amorphous carbon hydrogenated to 36 at.% H (model composition C$_{96}$H$_{54}$), reaction C=C + NH3 → C(NH2)-CH of one molecule with one C=C bond, at one 1.35 Å bond picked as typical, with the attacked C bonded to 3 C, and the double bond's other C to 1 H and 2 C at angles of 120° and 124° to the bond, in the product; r2SCAN+rVV10 (remark: the glass is a bond-switching model); distance from the attacked C to the double bond's other C: 1.53 Å; distance from the attacked C to the molecule's N: 1.47 Å; distance from the molecule's N to the transferred H: 2.43 Å; distance from the double bond's other C to the transferred H: 1.10 Å